{"compound": "Cs₂SnGe₃O₉", "space_group": "P6₃/m", "method": "HSE", "net magnetization [μB per atom]": 0.00}
{"compound": "Ga₂₄ZrGe₅O₄₈", "space_group": "P2/m", "method": "r²SCANh", "net magnetization [μB per atom]": 0.00}
{"compound": "MnIr₃", "space_group": "I4/mmm", "method": "r²SCAN", "net magnetization [μB per atom]": 0.00}
{"compound": "Ba₁₉Ga₉N₉", "space_group": "C2/m", "method": "r²SCAN+rVV10", "net magnetization [μB per atom]": 0.00}
{"compound": "ZnMnFe₄O₈", "space_group": "F-43m", "method": "r²SCAN+U", "net magnetization [μB per atom]": 1.07, "experiment": "Mn0.5Zn0.5Fe2O4 (alloy, spinel, Fd-3m): saturation moment per atom 1 μB"}
{"compound": "davidlloydite (Zn₃(AsO₄)₂·4H₂O)", "method": "HSE", "net magnetization [μB per atom]": 0.00}
{"compound": "ZnMn₂₃F₄₈", "space_group": "P1", "method": "r²SCAN+U", "net magnetization [μB per atom]": 0.07}
{"compound": "Ca2NI", "space_group": "P63/mmc", "method": "HSE", "net magnetization [μB per atom]": 0.00}
{"compound": "Cs₂SiSe₄", "space_group": "C2/m", "method": "r²SCAN", "net magnetization [μB per atom]": 0.00}
{"compound": "Cu3AsS4", "space_group": "Pmn21", "method": "GGA-PBEsol", "net magnetization [μB per atom]": 0.00}
{"compound": "wurtzstannite Cu₂ZnSnS₄", "method": "HSE", "net magnetization [μB per atom]": 0.00}
{"compound": "LaIr", "space_group": "P6₃/mmc", "method": "r²SCAN", "net magnetization [μB per atom]": 0.00}